Calculated properties

Within RPBE//rev-vdW-DF2, the reaction Ni(CH2CHCH2)(Cp)* → Ni(CH2CHCH2)* + (Cp)* on Al/Ni-terminated NiAl(110) precovered with 3.0 (Cp) per nm² (1.64 nm² cell) (remark: the barrier may be too high, as the path starts above the reactants' lowest state; DFT didn't follow the whole path) is found to have an apparent activation energy relative to the gas-phase reactant of 3.53 eV.
Within RPBE//rev-vdW-DF2, bond scission CH3CH2OH* → CH3CHOH* + H* on Mo(110) bearing 1.1 coadsorbed toluene per nm² (1.75 nm² cell) (remark: any barrier to entering the layer is left out) is found to have an apparent activation energy relative to the gas-phase reactant of 0.75 eV.
An O atom (bonded to 3 Ga; 2.92 Å from the defect) at an O vacancy holding one H (charge +1; as H on metal; the missing O was bonded to 2 Ga and 1 Zn; nearest metals Ga at 1.6 Å, Zn at 2.3 Å, Ga at 2.8 Å, Ga at 2.8 Å and Ga at 3.2 Å) in amorphous Ga-Zn mixed oxide with a molar Ga-to-Zn ratio of 5:1 was studied in HSE06 on r2SCAN geometries (remark: such values missed their lab check; a learned potential made the glass), where its electric quadrupole coupling constant C_Q of the O-17 nucleus equals 6.03 MHz.
The reaction O-H* + In(NMe2)3 → O-In(NMe2)2* + HNMe2 (first ligand exchange) on amorphous InGaZnO4 with 6.9 OH per nm² (1.16 nm² cell) was studied in HSE06-D3(BJ)//r2SCAN+rVV10 (remark: r2SCAN+rVV10 missed its lab check on barriers; a barrierless path may exist; a higher saddle may lie on the way; a lower path may exist; one patch of a glass that a learned potential made), where its activation energy Ea measured from the adsorbed state equals 0.68 eV, its relative energy of the TS (separated reactants = 0) equals -2.48 eV and its reverse activation energy relative to the adsorbed products equals 0.07 eV.
The etch step (*O)SiF2(CH3) + HF(g) + NH3(g) → *OH + NH3(g) + SiF3(CH3)(g) (HF breaking the last Si-O back bond, with NH3 as the proton's relay) on α-cristobalite SiO2 cut along the (101) plane and hydroxylated to 4.9 Q³ Si–OH groups per nm² (1.63 nm² cell) was studied in HSE06-D3(BJ)//r2SCAN+rVV10 (remark: the saddle covers only a later part of the step), where its calculated thin-slab bandgap (transition state, surface states included) equals 7.25 eV.
Zr-site Cd (Cd_Zr) in monoclinic ZrO2 (net spin 0 μB at charge 0 and 1 μB at charge -1) was studied in DD-r2SCAN (remark: a lower electronic state was found; one charge is never the lowest (negative U); such values missed their lab check), where its Franck–Condon energy EFC in final charge state 0, from the ground-state geometry of initial charge state -1 equals 2.58 eV.
Within r2SCAN+rVV10, a shorted capacitor of polar (Pca21) Hf0.5Zr0.5O2 (001) between Ti-ended TiN(111) electrodes (8 cation planes thick, ordered alloy, rock-salt TiN strained to fit the film, abrupt single-domain model, polarization counted from cubic fluorite, with Nb in place of all the outermost cations and 1/2 O added for each outermost cation at its top interface, at the bottom electrode) (remark: this method missed its lab check; includes any change in the interface's bonding) is found to have a switching-induced shift of the electron injection barrier (P away from minus toward the electrode) of 0.62 eV and an effective screening length of the electrodes of 0.057 Å.
Within r2SCAN+rVV10, a threefold-coordinated As with a dangling bond, bonded to one As, one Ga and one In, near the interface of Al2O3 on the As-terminated In0.5Ga0.5As(001) surface (1.4 Å into the In0.5Ga0.5As from interface 2, the lower As-terminated (001) face of In0.5Ga0.5As against Al2O3, total charge 0, reaction: As-H + H′2 → As-H′ + HH′) (remark: one path at one site in one model; an end point may not be fully relaxed; the path dips below its start; not checked against measurements) is found to have an initial-state energy EIS referenced to the isolated neutral passivated dangling bond and H2(g) of 0.04 eV.
A Cu–Al defect pair (Cu_i–Al_Hf) in monoclinic HfO2 [P2_1/c, monoclinic] (charge -1, spin 1/2, about C1 symmetry, nucleus: O with 1 Al at 1.89 Å, 1 Cu at 1.95 Å and 2 Hf at 2.12 to 2.16 Å, 1.95 Å from the atom with the most spin) was studied in r2SCAN on HSE06 geometries (remark: this charge is never the stable one), where its integrated spin magnetization in the atom's Voronoi volume equals 0.066 electrons.
the reaction Zr(C2H5)CpCl2* → ZrCpCl2* + C2H5* on Al-terminated D023-ZrAl3(110) was studied in harmonic transition-state theory on r2SCAN+rVV10//rev-vdW-DF2 (remark: the same calculation in rev-vdW-DF2 missed its lab check on barriers), where its log10(k_rev/s⁻¹) at 300 °C, per site at unit coverages equals 6.9.
In-site Pd (Pd_In) in ordered In0.125Al0.875N [Cm, monoclinic] (an ordered alloy) was studied in HSE06 (remark: less sure for a partly filled d or f shell; a charge may not be stable; the host's gap may be too narrow), where its ε(+1/+2) − Ev equals 0.22 eV, its Ec − ε(+1/+2) equals 4.32 eV, its ε(-3/-2) − Ev equals 4.33 eV and its Ec − ε(-3/-2) equals 0.21 eV.
Within rev-vdW-DF2//r2SCAN+rVV10, the removal of one surface atom as NH3(g) on bare TaN(100) in the cubic structure following hydrogen adsorption, 7.8 × 10¹⁴ cm⁻² H added (0.77 nm² cell) (remark: not checked against measurements; a rebuilt layer, which a real surface needn't reach; an upper bound; r2SCAN+rVV10's magnetism here may be an artefact; the starting surface has a lower form) is found to have a minimum removal energy over the sites sampled, any ligands coming from the surface of 2.90 eV.
Within r2SCAN, a free-standing 0.92 nm diameter [001] nanowire of HfSi2 [Cmcm] (15 atoms per repeat, as Hf5Si10) (remark: not checked against measurements; partly reconstructed from the ideal cut; magnetic here, unlike the bulk, perhaps spuriously) is found to have an energy per atom relative to the bulk crystal at 0 K of 0.878 eV/atom and a (E − E_bulk)/A at 0 K (A the nominal surface area) of 2.00 J m-2.
Zn-site Co (Co_Zn) in ZnO (neutral, 3 unpaired electrons, 1e20 defects/cm³, averaged over directions) was studied in PBEsol (partly with r2SCAN force constants) + T-matrix and Boltzmann transport (remark: the same calculation in r2SCAN missed its lab check; leaves out scattering by the defect's spin or reorientation; the change in the bonds probably reaches beyond the atoms calculated; sensitive to a small gap between the defect's levels), where its phonon thermal conductivity kph at 300 K for a Casimir length of 20 nm equals 10.2 W m-1 K-1, its phonon thermal conductivity kph at 300 K for a Casimir length of 100 nm equals 20.1 W m-1 K-1 and its phonon thermal conductivity kph at 300 K for a Casimir length of 1000 nm equals 33.6 W m-1 K-1.
Within rev-vdW-DF2//r2SCAN+rVV10, the etch step (*Ge)2(*GeCl)GeCl + H2O(g) + H2O(g) → (*Ge)2(*GeCl)Ge(OH) + HCl(g) + H2O(g) (H2O replacing Cl, with a second H2O as the proton's relay) on Ge(100)-(2×1), with one Cl on each dimer atom (1.28 nm² cell) (remark: r2SCAN+rVV10 missed its lab check on barriers; a higher saddle may lie on the way; a lower path may exist; the saddle may be that of another motion) is found to have a reverse activation energy relative to the adsorbed products of 0.15 eV.
Within r2SCAN, an O atom (bonded to 1 In, 1 Ga and 1 Zn; 2.00 Å from the defect) at interstitial H (charge +1; as a hydroxyl; nearest metals Ga at 2.5 Å, In at 2.6 Å, In at 2.7 Å, Ga at 2.9 Å and Zn at 3.0 Å) in amorphous In-Ga-Zn oxide (In:Ga:Zn = 1:1:2) (remark: not checked against measurements; a learned potential made the glass; without the cell's charged background, about 0.2 eV higher per unit of positive charge; with the core hole its sign may differ) is found to have an O 1s binding energy shift in the initial-state approximation, relative to the O mean in the pristine film of 0.12 eV and an initial-state O 1s core-level shift (CLS) from the same atom's binding energy in the pristine structure of 0.21 eV.